DFT results

formula  case  theory  remark  result
initially bare NbN(100), after replacing 5.2 N per nm² by 3 F each  removal of one surface atom as NF3(g), 0.78 nm² supercell  rev-vdW-DF2//r²SCAN+rVV10  not checked against measurements; a rebuilt layer, which a real surface needn't reach; an upper bound; the slab may be too thin  removal energy (at the easiest site found, with any ligands taken from the surface) 13.52 eV
amorphous In-Zn mixed oxide with a molar In-to-Zn ratio of 5:1  O atom (bonded to 4 In at 2.13 to 2.32 Å), undefected host, quenched structure no. 5  DFT (r2SCAN)  such values missed their lab check; a learned potential made the glass  quadrupole coupling C_Q of ¹⁷O -3.38 MHz; field-gradient asymmetry η 0.70